With rev-vdW-DF2, we obtain for N$_2$ on Si-terminated CoSi$_2$(111) a zero-point energy change on adsorption of 0.02 eV, a net Bader charge on the adsorbate of -0.03 e, a work function change on adsorption (one adsorbate per 1.12 nm²) of -0.01 eV and a highest harmonic wavenumber of the adsorbate of 2345 cm-1.

With rev-vdW-DF2, we obtain for CH$_3$NCH$_2$ on Rh(111) a zero-point energy change on adsorption of 0.04 eV, a net Bader charge on the adsorbate of -0.26 e, a work function change on adsorption (one adsorbate per 1.01 nm²) of -0.71 eV and a highest harmonic wavenumber of the adsorbate of 2973 cm-1.

With rev-vdW-DF2, we obtain for BI$_3$ on Mo(111) a zero-point energy change on adsorption of -0.05 eV, a net Bader charge on the adsorbate of -0.97 e, a work function change on adsorption (one adsorbate per 1.2 nm²) of -0.10 eV and a highest harmonic wavenumber of the adsorbate of 240 cm-1.

Calculations on SiH$_3$Cl on Ir(111) with rev-vdW-DF2 (remark: some starts fell apart, so it may be short-lived) yield a zero-point energy change on adsorption of 0.01 eV, a net Bader charge on the adsorbate of 0.08 e, a work function change on adsorption (one adsorbate per 1.03 nm²) of -0.81 eV and a highest harmonic wavenumber of the adsorbate of 2212 cm-1.

With rev-vdW-DF2, we obtain for Al(CH$_3$)$_2$Cl adsorbed on Al-terminated γ-TiAl(110) a zero-point energy change on adsorption of 0.01 eV, a net Bader charge on the adsorbate of -1.08 e, a work function change on adsorption (one adsorbate per 1.37 nm²) of 0.14 eV and a highest harmonic wavenumber of the adsorbate of 3010 cm-1.

Calculations on the SiBr$_3$I adsorbate on (021)-oriented C49 TiSi$_2$ terminated by its Si plane (lattice constants a < c < b) with rev-vdW-DF2 yield a zero-point energy change on adsorption of 0 eV, a net Bader charge on the adsorbate of -0.25 e, a work function change on adsorption (one adsorbate per 1.36 nm²) of 0.03 eV and a highest harmonic wavenumber of the adsorbate of 432 cm-1.

Calculations on cyclo[C(CHCH$_2$)CHCHCHCHCH](ads) on Ru(10$\bar{1}$1) with rev-vdW-DF2 yield a zero-point energy change on adsorption of -0.07 eV, a net Bader charge on the adsorbate of -0.68 e, a work function change on adsorption (one adsorbate per 0.93 nm²) of -1.12 eV and a highest harmonic wavenumber of the adsorbate of 3088 cm-1.

With rev-vdW-DF2, we obtain for HCN adsorbed on Al-terminated RuAl(100) a zero-point energy change on adsorption of 0.06 eV, a net Bader charge on the adsorbate of -2.11 e, a work function change on adsorption (one adsorbate per 1.07 nm²) of 0.20 eV and a highest harmonic wavenumber of the adsorbate of 2505 cm-1.